HISS gives an F-decorated As vacancy near the interface of In0.5Ga0.5As grown pseudomorphically on InP(001) (0.8 Å deep in In0.5Ga0.5As, measured from interface 1) (remark: one site in one model; not checked against measurements) a passivation reaction energy relative to F2 molecules, with the Fermi level at In0.5Ga0.5As midgap (negative if exothermic) of -4.23 eV and an energy of passivation by HF with release of 1/2 H2 (exothermic if negative), Fermi level at mid-gap of In0.5Ga0.5As of -1.19 eV.

r2SCAN predicts that an O atom (bonded to 1 Ga and 2 Zn; 3.28 Å from the defect) at an O vacancy (charge 0; the missing O was bonded to 1 In and 3 Zn; nearest metals In at 1.8 Å, Zn at 1.9 Å, Zn at 2.1 Å, Zn at 2.7 Å and Zn at 3.7 Å) in amorphous indium gallium zinc oxide with an atomic ratio of In:Ga:Zn = 5:1:6 (remark: not checked against measurements; a learned potential made the glass; with the core hole its sign may differ) has an O 1s binding energy shift without final-state effects, relative to the O average in the defect-free film of -0.06 eV and an O 1s binding energy shift in the initial-state approximation, relative to the same atom without the defect of 0.23 eV.

PBEsol + Landauer transport gives Mg on the Sc site at the Σ5 (310)[001] symmetric tilt grain boundary of L1_2 Al3Sc (solute concentration per unit boundary area: 0.95 nm⁻²) (remark: the same calculation in r2SCAN missed its lab check on pure metals' clean boundaries; may not be converged) an added area-specific resistance vs. the undoped boundary of -0.050 fΩ m², a resistance-area product of 1.71 fΩ m², a ⟨R⟩, average electron reflection probability of 49.9 % and a conductance per area from the Landauer formula of 0.2914 ×10¹⁵ S/m².

rev-vdW-DF2 gives Cu(cyclo[CCHCHCHCH])(P(CH3)3) adsorbed on Al/Cu-terminated θ-CuAl2(101) a net adsorbate charge (Bader partitioning of the electron density) of -0.95 e, a work function change upon adsorption at one adsorbate per 1.88 nm² of -0.73 eV and a highest-frequency harmonic mode of the adsorbate of 3121 cm⁻¹.

PW6B95-D3(BJ)//ωB97X-D3(BJ) predicts that the product complex of the gas-phase silylation Ni(CH2CHCH2)Cp + SiHCl3 → Ni(SiCl3)Cp + CH3CHCH2 (singlet) (remark: not checked against measurements) has an enthalpy minus the summed enthalpies of the isolated reactants, all at 298 K of -94.9 kJ mol⁻¹.

ωB97M-V/SMD//B3LYP-D4 gives the aqueous oxidation of the Si-H bond of SiH-H on an edge of a ten-atom cage cut from silicon and capped with H, as on a (100) face (a cluster model of silicon) by peracetic acid with HF (one-step oxidation mechanism, with 3 additional explicit waters, etchant as a preformed complex at 1 M) (remark: this method missed its lab check) a gas-phase electronic contribution to the activation free energy at 25 °C of 97.7 kJ mol⁻¹, a continuum solvation contribution to the Gibbs energy of activation at 25 °C of -12.8 kJ mol⁻¹, a ZPE correction to the activation free energy at 25 °C of -7.0 kJ mol⁻¹, a thermal correction to ΔH‡ at 25 °C (ZPE not included) of 1.4 kJ mol⁻¹ and an entropic component of the activation free energy (−TΔS, 25 °C) of 53.7 kJ mol⁻¹.

HSE06 on r²SCAN geometries gives an In atom (bonded to 5 O; 3.53 Å from the defect) at an O vacancy holding one H (charge -1; as H on metal; the missing O was bonded to 2 In and 1 Zn; nearest metals In at 1.8 Å, In at 1.9 Å, Zn at 2.2 Å, Ga at 3.3 Å and Zn at 3.5 Å) in amorphous InGaZnO4 generated with a cooling rate of 3 K/ps (remark: such values missed their lab check, which had only other elements; a learned potential made the glass; it may ionize in a larger cell; metals trap two of the electrons, and in HSE06 such forms are almost never as stable as charge +1) a ¹¹⁵In quadrupolar coupling constant C_Q of 288 MHz.

PBEsol on r²SCAN geometries gives the recoil ejection of HfF5 from the surface of rearranged form of amorphous HfO2 with F, then modified (added HF: 1.7 per nm²) (whole-group outward normal kick of HfF5 (shared ligands counted), surface bonds 1 Hf-O + 4 F-Hf, Hf depth 1.84 Å below the highest atom, 1.19 nm² cell at 0 K) (remark: not checked against measurements; a learned potential made the glass) an unrelaxed removal energy of neutral HfF5 (all atoms fixed) of 13.46 eV.

TASK on r²SCAN geometries gives InN:Ge (P6_3mc, N_Ge = 8.9×10²⁰ cm⁻³, substitutional on 2.78% of the In sublattice) (periodic dopants in the neutral charge state, lattice vectors of the r2SCAN-relaxed undoped host, spin-orbit effects omitted) (remark: the same calculation in HSE06 missed its lab check) a band-filling shift of the absorption edge for as many electrons in the rigid bands of the dopant-free host of 1.693 eV, an electron optical mass (pristine host, rigid-band model, same carrier concentration) of 0.390 m_0 and an unscreened Drude plasma frequency of the pure host with equivalent rigid-band electron doping of 1.77 eV.

r2SCAN gives brittle cleavage parallel to the (11-20) crystallographic plane of Sc (scandium) (P63/mmc, no. 194) (interlayer spacing 1.67 Å at the cleavage plane) (remark: a lower, probably false magnetic state was set aside) an areal density of broken bonds of 40.1 per nm² and a constrained (uniaxial-strain) modulus M normal to the plane of 99 GPa.

PBEsol ΔSCF on r²SCAN+rVV10 geometries predicts that a Cl atom (bonded to 3 Pd of the surface; one of 2 alike) of reacted Cl2 (split into 2 × Cl (on Pd)) on uncovered (111) face of palladium (coverage 0.95 × 10¹⁴ cm⁻²) (remark: not checked against measurements; other products may be lower) has a Cl 2p3/2 XPS BE shift (ref. Cl bonded to Cl in Cl2 gas, adsorbate-free surface WF added) of -4.35 eV.

DD-r²SCAN gives a tungsten substitutional on indium complexed with a nitrogen substitutional on oxygen in bixbyite indium sesquioxide (Ia-3, no. 206) (most stable geometry for each charge state) (remark: not checked against measurements) a lowest principal value of the elastic dipole tensor for q = +2, E_F = E_VBM (positive = expansive) of -2.7 eV, a middle principal elastic dipole moment at charge +2, Fermi level at VBM (sign convention: positive expands the crystal) of -2.5 eV and a most positive principal value of the elastic dipole tensor for charge state +2, Fermi level pinned at the VBM (positive for an expansive defect) of 0.0 eV.